Computed values

## Rh2AgSn2 intermetallic, (100) surface slab, ~11 Å thick, indexed on the ordered crystal's axes, outermost Rh replaced by Co
DFT-PBEsol results
workfunction: 4.62 eV

## rhombohedral HoCsSe2 (holmium cesium selenide) in No. 166
DFT-PBEsol results
remark: doubtful: the cells may be in different spin or electronic states, so their differences needn't come from the stated change
a-axis lattice constant: 4.195 Å
length of lattice vector c: 24.57 Å

## orthorhombic AlCoNiAg intermetallic in No. 47
EAM (force field) results
remark: doubtful: it relaxed to a cell whose proportions differ from the given one's by over 8%
average volume per atom: 14.3 Å3/atom

## trigonal Ca3Au2Zn2Sb4 (calcium gold zinc antimonide) in No. 164, Lu_Ca center (12-fold site), 1 out of 9
DFT-PBEsol results
energy of substitution: 0.83 eV

## Ti3S5Te in P31m
HSE06+D3(BJ) results
remark: doubtful
calculated band-gap energy: 0.28 eV

## hexagonal Sr4Pd5Zn3 intermetallic in No. 187, Mg_Zn center (site 2 of 2), 1 out of 9
OFR2 results
electronic density of states near the Fermi level (within about 0.4 eV): 0.389 states/eV per atom

## tetragonal La2Pt4GeSi3 in No. 115
DFT-HSE06 results
electronic density of states near the Fermi level (within about 0.4 eV): 0.403 states/eV per atom

## trigonal GaAl2N2P in No. 156
DFT-PBEsol results
heat of formation: -0.70 eV/atom

## monoclinic Pb3CdSnTe5 (lead cadmium tin telluride) in No. 8, (010) surface, 4.5 Å slab
HISS results
electron affinity (EA): 3.64 eV

## rhombohedral Zn4S3Te in No. 160
B3LYP results
calculated largest E_g near the Fermi energy: 1.503 eV
calculated gap between the highest occupied and lowest unoccupied levels: 1.503 eV

## tetragonal AgCd2TlS4 (silver cadmium thallium sulfide) in No. 121
DFT-HSE06 results
heat of formation: -0.47 eV/atom

## rhombohedral Ba2CaAu intermetallic in No. 160, (11-20) surface, 6.7 Å slab
SOGGA results
calculated band-gap energy: 0.00 eV

## monoclinic HfSnSSe3 in No. 6, two-dimensional structure, 3L
HSE06+D3(BJ) results
calculated band-gap energy: 0.41 eV

## orthorhombic NiO2F (110) surface in No. 20, 7.9 Å slab
DFT-r2SCAN results
maximum site-projected spin moment: 1.627 Bohr magnetons

## rhombohedral MgLuAlO4 (magnesium lutetium aluminum oxide) in No. 160, (11-20) surface, 8.4 Å slab
DFT-HSE06 results
calculated lowest direct band-gap energy E_dir: 4.834 eV

## SiSn in Fmmm, neutral H interstitial, 32-atom cell, Sn-rich
DFT-r2SCAN results
formation energy E_f: 0.64 eV

## tetragonal Pd4Au3Al intermetallic in No. 139, neutral Al_Au center (next to 4 Al and 8 Pd), supercell size: 32 atoms
r²SCAN+SOC results
electronic density of states near the Fermi level (within about 0.4 eV): 0.282 states/eV per atom

## orthorhombic Pd3Cu13 intermetallic in No. 38, neutral Cu_Pd center (next to 11 Cu and 1 Pd), 32-site supercell, μ_Pd at the Pd-rich limit
r²SCAN+rVV10 results
formation energy E_f: 0.47 eV

## orthorhombic Cd3Zn2S2Te3 (100) surface in No. 44, 6.4 Å slab
DFT-PBEsol results
ionization potential (IP): 5.00 eV

## cubic UCo intermetallic in No. 199, (110) surface, 8.8 Å slab
DFT-PBEsol results
total magnetic moment per atom: 0.22 μB per atom

## monoclinic MgAg8Sn2 intermetallic in No. 12
r²SCAN+rVV10 results
remark: doubtful: it includes the strain energy of another functional's geometry
heat of formation: -0.02 eV/atom

## ilmenite cadmium metastannate in No. 148, Ag_Sn center, 25% Ag-doped
DFT-PBEsol results
remark: doubtful
calculated largest E_g near the Fermi energy: 0.414 eV
observed: undoped CdSnO3 (ilmenite, R-3): band gap = 3.07 eV

## Ti2RuRh in Fm-3m, (110) surface, 8.6 Å film
DFT-r2SCAN results
workfunction: 4.48 eV

## orthorhombic CaMn2NAs in No. 63
GAM results
maximum site-projected spin moment: 3.618 Bohr magnetons